A W atom (in Cl3OW; bonded to O and 3 Cl, and to O and Ir of the surface) of reacted WOCl4 (split into Cl3OW (on Ir and O) and Cl (on Ir)) on Ir(111) with one fcc-bound O atom per four top-layer Ir atoms (2×2 periodicity) (coverage 0.98 per nm²) was studied in r2SCAN+rVV10 (remark: other products may be lower), where its internuclear distance of the tungsten-oxygen bond equals 1.69 Å, its length of the shortest tungsten–chlorine bond equals 2.37 Å, its max. W-Cl bond distance equals 2.40 Å, its length of the W-O bond to the substrate equals 1.78 Å, its length of the W-Ir bond to the substrate equals 3.20 Å and its perpendicular height above the outermost heavy atom of the adsorbate-free substrate equals 1.6 Å.